DFT results

LaFe₉Al₄ (I4/mcm) by r²SCAN → lanthanum 5d occupation number per atom 2.4, occupied La 5d band centre relative to EF -2.24 eV, lanthanum 4f occupation number per atom 0.2, occupied La 4f band centre relative to EF -1.54 eV, iron 3d occupation number per atom 6.8, occupied Fe 3d band centre relative to EF -2.54 eV
RbCu₂MnCl₈ (P1̄) by r2SCAN+U+rVV10 → rubidium 4p occupation number per atom 6.0, DOS-weighted average of E − E_VBM over occupied Rb 4p states -9.23 eV, copper 3d occupation number per atom 9.3, DOS-weighted average of E − E_VBM over occupied Cu 3d states -3.89 eV, manganese 3d occupation number per atom 5.1, DOS-weighted average of E − E_VBM over occupied Mn 3d states -3.98 eV
Sc2Pd12Ge7 (P-6) by r²SCAN → scandium 3d occupation number per atom 1.8, occupied Sc 3d band centre relative to EF -2.11 eV, palladium 4d occupation number per atom 9.3, occupied Pd 4d band centre relative to EF -3.63 eV, germanium 4s occupation number per atom 1.4, occupied Ge 4s band centre relative to EF -9.47 eV
BiAlO3 (P4mm) by r²SCAN → oxygen 2p occupation number per atom 5.1, DOS-weighted average of E − E_VBM over occupied O 2p states -3.17 eV